r2SCAN + spin-orbit coupling predicts that HgZnSe2 (space group Cm) (remark: The undoped crystal's own electrons and holes change the coefficient by 10 μV/K or more up to 10¹⁸ per cm³ at 600 K and up to 10¹⁹ at 900 K, and the second set's often at heavier doping and lower temperature too. Those values, of which some even have their sign reversed, hang on the gap, and on giving electrons and holes the same relaxation time. r2SCAN usually makes a gap too narrow. HSE06 gives these bands a gap of 0.84 eV) has an undoped σ/τ along the least conducting axis at 300 K of 0.0013 ×10¹⁸ per Ω m s, an undoped σ/τ along the least conducting axis at 600 K of 0.10 ×10¹⁸ per Ω m s and an undoped σ/τ along the least conducting axis at 900 K of 0.52 ×10¹⁸ per Ω m s. r2SCAN + spin-orbit coupling predicts that lead monosulfide (space group Cmcm) (remark: The undoped crystal's own electrons and holes change the coefficient by 10 μV/K or more up to 10¹⁸ per cm³ at 900 K, and the second set's often at heavier doping and lower temperature too. Those values hang on the gap, and on giving electrons and holes the same relaxation time. r2SCAN usually makes a gap too narrow. HSE06 gives these bands a gap of 1.29 eV) has an intrinsic conductivity per unit relaxation time (σ/τ) at T = 600 K of 0.00033 ×10¹⁸ per Ω m s and an intrinsic conductivity per unit relaxation time (σ/τ) at T = 900 K of 0.023 ×10¹⁸ per Ω m s. HSE06 + spin-orbit coupling predicts that InSiP3 (space group Pnma) has an intrinsic a-axis conductivity normalised by the relaxation time τ at 300 K of 0.00016 ×10¹⁸ per Ω m s, an intrinsic a-axis conductivity normalised by the relaxation time τ at 600 K of 0.059 ×10¹⁸ per Ω m s, an intrinsic a-axis conductivity normalised by the relaxation time τ at 900 K of 0.54 ×10¹⁸ per Ω m s, an intrinsic b-axis conductivity per unit relaxation time (σb/τ) at T = 300 K of 7.8e-05 ×10¹⁸ per Ω m s, an intrinsic b-axis conductivity per unit relaxation time (σb/τ) at T = 600 K of 0.029 ×10¹⁸ per Ω m s and an intrinsic b-axis conductivity per unit relaxation time (σb/τ) at T = 900 K of 0.28 ×10¹⁸ per Ω m s. r2SCAN + spin-orbit coupling predicts that MgIn2Te2Se2 (space group C2) has an intrinsic conductivity per unit relaxation time (σ/τ) at T = 900 K of 0.00059 ×10¹⁸ per Ω m s. DFT-HSE06 predicts that SmCdGa (space group P-62m) has an intrinsic a-axis conductivity normalised by the relaxation time τ at 300 K of 31 ×10¹⁸ per Ω m s, an intrinsic a-axis conductivity normalised by the relaxation time τ at 600 K of 31 ×10¹⁸ per Ω m s, an intrinsic a-axis conductivity normalised by the relaxation time τ at 900 K of 33 ×10¹⁸ per Ω m s, an undoped electrical conductivity over relaxation time along the c axis at 300 K of 120 ×10¹⁸ per Ω m s, an undoped electrical conductivity over relaxation time along the c axis at 600 K of 120 ×10¹⁸ per Ω m s and an undoped electrical conductivity over relaxation time along the c axis at 900 K of 120 ×10¹⁸ per Ω m s. DFT-HSE06 gives ZnSnP14 (space group Pnma) an intrinsic conductivity per unit relaxation time (σ/τ) at T = 900 K of 0.00013 ×10¹⁸ per Ω m s. r2SCAN + spin-orbit coupling predicts that Bi2Te3 (space group C2/m) (remark: The undoped crystal's own electrons and holes change the coefficient by 10 μV/K or more up to 10¹⁹ per cm³ at 300 K, up to 10²⁰ at 600 K and up to 10²⁰ at 900 K, and the second set's often at heavier doping and lower temperature too. Those values, of which some even have their sign reversed, hang on the gap, and on giving electrons and holes the same relaxation time. r2SCAN usually makes a gap too narrow. HSE06 gives these bands a gap of 0.13 eV) has an intrinsic σ/τ along the most conductive axis at 300 K of 1.4 ×10¹⁸ per Ω m s, an intrinsic σ/τ along the most conductive axis at 600 K of 6.0 ×10¹⁸ per Ω m s, an intrinsic σ/τ along the most conductive axis at 900 K of 12 ×10¹⁸ per Ω m s, a σ2/τ (undoped, 300 K) of 1.1 ×10¹⁸ per Ω m s, a σ2/τ (undoped, 600 K) of 5.0 ×10¹⁸ per Ω m s and a σ2/τ (undoped, 900 K) of 10 ×10¹⁸ per Ω m s. r2SCAN + spin-orbit coupling predicts that Li2BaMg2Si2 (space group R-3m) (remark: The undoped crystal's own electrons and holes change the coefficient by 10 μV/K or more up to 10²⁰ per cm³ at 300 K, up to 10²⁰ at 600 K and up to 10²⁰ at 900 K, and the second set's often at heavier doping and lower temperature too. Those values, of which some even have their sign reversed, hang on the overlap, and on giving electrons and holes the same relaxation time. r2SCAN can close a real gap. HSE06 gives these bands no gap) has an intrinsic conductivity per unit relaxation time (σ/τ) at T = 300 K of 9.7 ×10¹⁸ per Ω m s, an intrinsic conductivity per unit relaxation time (σ/τ) at T = 600 K of 14 ×10¹⁸ per Ω m s and an intrinsic conductivity per unit relaxation time (σ/τ) at T = 900 K of 20 ×10¹⁸ per Ω m s. r2SCAN + spin-orbit coupling predicts that Bi2TeS5 (space group Cmcm) (remark: The undoped crystal's own electrons and holes change the coefficient by 10 μV/K or more up to 10¹⁹ per cm³ at 600 K and up to 10²⁰ at 900 K, and the second set's often at heavier doping and lower temperature too. Those values, of which some even have their sign reversed, hang on the gap, and on giving electrons and holes the same relaxation time. r2SCAN usually makes a gap too narrow. HSE06 gives these bands a gap of 0.59 eV) has an intrinsic conductivity per unit relaxation time (σ/τ) at T = 300 K of 0.0043 ×10¹⁸ per Ω m s, an intrinsic conductivity per unit relaxation time (σ/τ) at T = 600 K of 0.49 ×10¹⁸ per Ω m s and an intrinsic conductivity per unit relaxation time (σ/τ) at T = 900 K of 2.8 ×10¹⁸ per Ω m s. r2SCAN + spin-orbit coupling predicts that neodymium ditelluride (space group P4/nmm) (remark: The undoped crystal's own electrons and holes change the coefficient by 10 μV/K or more up to 10²⁰ per cm³ at 300 K, up to 10²¹ at 600 K and up to 10²¹ at 900 K, and the second set's often at heavier doping and lower temperature too. Those values, of which some even have their sign reversed, hang on the overlap, and on giving electrons and holes the same relaxation time. r2SCAN can close a real gap) has an intrinsic conductivity per unit relaxation time (σ/τ) at T = 300 K of 430 ×10¹⁸ per Ω m s, an intrinsic conductivity per unit relaxation time (σ/τ) at T = 600 K of 430 ×10¹⁸ per Ω m s and an intrinsic conductivity per unit relaxation time (σ/τ) at T = 900 K of 430 ×10¹⁸ per Ω m s. HSE06 + spin-orbit coupling predicts that Ag2SiTe3 (space group Cc) has an intrinsic σ/τ along the most conductive axis at 600 K of 0.00044 ×10¹⁸ per Ω m s, an intrinsic σ/τ along the most conductive axis at 900 K of 0.018 ×10¹⁸ per Ω m s, a σ2/τ (undoped, 600 K) of 0.00022 ×10¹⁸ per Ω m s, a σ2/τ (undoped, 900 K) of 0.0090 ×10¹⁸ per Ω m s, an undoped σ/τ along the least conducting axis at 600 K of 0.00022 ×10¹⁸ per Ω m s and an undoped σ/τ along the least conducting axis at 900 K of 0.0081 ×10¹⁸ per Ω m s. r2SCAN + spin-orbit coupling predicts that BaZnSn (space group P6_3/mmc) (remark: The undoped crystal's own electrons and holes change the coefficient by 10 μV/K or more up to 10²⁰ per cm³ at 300 K, up to 10²⁰ at 600 K and up to 10²¹ at 900 K, and the second set's often at heavier doping and lower temperature too. Those values, of which some even have their sign reversed, hang on the overlap, and on giving electrons and holes the same relaxation time. r2SCAN can close a real gap) has an intrinsic conductivity per unit relaxation time (σ/τ) at T = 300 K of 46 ×10¹⁸ per Ω m s, an intrinsic conductivity per unit relaxation time (σ/τ) at T = 600 K of 48 ×10¹⁸ per Ω m s and an intrinsic conductivity per unit relaxation time (σ/τ) at T = 900 K of 51 ×10¹⁸ per Ω m s. HSE06 + spin-orbit coupling predicts that Zn3In2S6 (space group P3m1) has an intrinsic conductivity per unit relaxation time (σ/τ) at T = 600 K of 0.0028 ×10¹⁸ per Ω m s and an intrinsic conductivity per unit relaxation time (σ/τ) at T = 900 K of 0.050 ×10¹⁸ per Ω m s. r2SCAN + spin-orbit coupling gives molybdic anhydride (space group Cmcm) (remark: The undoped crystal's own electrons and holes change the coefficient by 10 μV/K or more up to 10¹⁸ per cm³ at 300 K, up to 10²⁰ at 600 K and up to 10²⁰ at 900 K, and the second set's often at heavier doping and lower temperature too. Those values, of which some even have their sign reversed, hang on the gap, and on giving electrons and holes the same relaxation time. r2SCAN usually makes a gap too narrow. HSE06 gives these bands a gap of 1.10 eV) an undoped electrical conductivity over relaxation time along the c axis at 300 K of 0.019 ×10¹⁸ per Ω m s, an undoped electrical conductivity over relaxation time along the c axis at 600 K of 1.0 ×10¹⁸ per Ω m s and an undoped electrical conductivity over relaxation time along the c axis at 900 K of 4.6 ×10¹⁸ per Ω m s. r2SCAN + spin-orbit coupling predicts that In2AlSb3 (space group I-4m2) (remark: The undoped crystal's own electrons and holes change the coefficient by 10 μV/K or more up to 10¹⁹ per cm³ at 900 K, and the second set's often at heavier doping and lower temperature too. Those values hang on the gap, and on giving electrons and holes the same relaxation time. r2SCAN usually makes a gap too narrow. HSE06 gives these bands a gap of 0.70 eV) has an intrinsic conductivity per unit relaxation time (σ/τ) at T = 300 K of 4.4e-05 ×10¹⁸ per Ω m s, an intrinsic conductivity per unit relaxation time (σ/τ) at T = 600 K of 0.017 ×10¹⁸ per Ω m s and an intrinsic conductivity per unit relaxation time (σ/τ) at T = 900 K of 0.16 ×10¹⁸ per Ω m s. r2SCAN + spin-orbit coupling predicts that BaAuScSe3 (space group P21/m) (remark: The undoped crystal's own electrons and holes change the coefficient by 10 μV/K or more up to 10¹⁹ per cm³ at 600 K and up to 10²⁰ at 900 K, and the second set's often at heavier doping and lower temperature too. Those values, of which some even have their sign reversed, hang on the gap, and on giving electrons and holes the same relaxation time. r2SCAN usually makes a gap too narrow. HSE06 gives these bands a gap of 0.87 eV) has an undoped σ/τ along the least conducting axis at 300 K of 0.00021 ×10¹⁸ per Ω m s, an undoped σ/τ along the least conducting axis at 600 K of 0.018 ×10¹⁸ per Ω m s and an undoped σ/τ along the least conducting axis at 900 K of 0.085 ×10¹⁸ per Ω m s.